Simulation summary

Q: What does vdW-DF-cx give for a sheet of VSe2 (space group P-3m1) (4 layers)?
A: The near-Fermi-level density of states (DOS, window half-width ≈ 0.2 eV) is 0.683 states/eV per atom, the electron spin polarization in an energy window around EF is -2.10 % and the largest on-site spin moment is 0.434 μB.

Q: What does r2SCAN give for the (110) surface of BaSrSi4 (space group C2221) (20.0 Å film) (remark: doubtful: the gap is so narrow that the bands may be crossed or inverted)?
A: The computed minimum direct energy gap is 0.173 eV.